| Crystal | Symmetry | Case | Theory | Remark | Distance from the K atom to its nearest neighbour, P (charge +2) [Å] | Displacement of the K atom from the lattice site (charge +2) [Å] | Distance from the K atom to its nearest neighbour, P (charge 0) [Å] | Displacement of the K atom from the lattice site (charge 0) [Å] |
|---|---|---|---|---|---|---|---|---|
| ordered In0.5Al0.5P | P-4m2 | point defect K(In) | r2SCAN meta-GGA | this charge state isn't settled | 2.93 | 0.87 | 2.84 | 0.58 |